When Bi2In2Au2Pt (#12) is calculated with r2SCAN+rVV10, the elastic constant (C44) is 12.3 GPa, the elastic constant (C55) is 23.1 GPa, the elastic constant (C66) is 37.6 GPa, the elastic constant (C15) is 4.4 GPa, the elastic constant (C25) is -0.9 GPa and the elastic constant (C35) is 15.5 GPa.
When K2LiTl3Cl6 (C2/m) is calculated with r2SCAN+rVV10, the energy above hull is 48 meV/atom, the cohesive energy is 3.21 eV/atom, the density is 4.44 g/cm³ and the formation energy with spin-orbit coupling is -1.633 eV/atom.
We ran r2SCAN+rVV10 on HgAg2GeTe4 (#82) and found that its electron mass (in the ab plane) is 0.032 m_e and its electron mass (along c) is 0.030 m_e.
We ran r2SCAN meta-GGA on RhHf3C (#63) and found that its states at the Fermi level is 0.91 per eV per atom.
We ran r2SCAN+rVV10 on Cs2Hg2SnI4 (I4/mmm) and found that its interband ε2 (3 eV) is 5.5 and its interband ε2 (5 eV) is 3.8.
When Rb2KMoF6 (Fm-3m) is calculated with r2SCAN+U, the mean spins with what they induce (Mo) is 3 μB.
When Ba6As2O (#14) is calculated with HSE06 hybrid DFT, the calculated band gap is 0.00 eV.
We ran r2SCAN meta-GGA on KAtF2 (#166) and found that its energy above hull is 98 meV/atom, its density is 4.44 g/cm³ and its formation energy with spin-orbit coupling is -2.045 eV/atom.
We ran r2SCAN meta-GGA on Sr3NiZn3 (C2/m) and found that its elastic constant (C44) is 17.6 GPa, its elastic constant (C55) is 13.3 GPa, its elastic constant (C66) is 12.5 GPa, its elastic constant (C15) is 0.4 GPa, its elastic constant (C25) is 4.1 GPa and its elastic constant (C35) is -2.9 GPa.
When AuHgAg2Cl6 (#1) is calculated with HSE06 hybrid DFT, the calculated least direct gap is 1.59 eV and the calculated band gap with spin-orbit coupling is 1.49 eV.
When AuMnSe2 (#72) is calculated with r2SCAN+rVV10, the nearest neighbours (Mn–Se) is 2.43 Å and the nearest neighbours (Au–Se) is 2.46 Å.
When NiFe3Hf4 (#47) is calculated with r2SCAN meta-GGA, the magnetisation is 0.17 T and the spin polarisation at Fermi level is 40 %.
We ran r2SCAN meta-GGA on Co2LaSi2 (#129) and found that its mean Bader charge (La) is 1.49 e, its mean Bader charge (Co) is -0.60 e and its mean Bader charge (Si) is -0.15 e.
We ran r2SCAN+U on SnNpTlBr6 (#163) and found that its energy above hull is 36 meV/atom and its density is 4.88 g/cm³.
When Cs3Pb2Cl4F3 (Imm2) is calculated with r2SCAN+rVV10, the mean Bader basin volume (Cs) is 38.9 Å³, the mean Bader basin volume (Pb) is 23.4 Å³, the mean Bader basin volume (Cl) is 36.0 Å³ and the mean Bader basin volume (F) is 18.3 Å³.
When Co2SiO4 (#62) is calculated with r2SCAN+U, the magnetic moment is 0.00 μB per atom.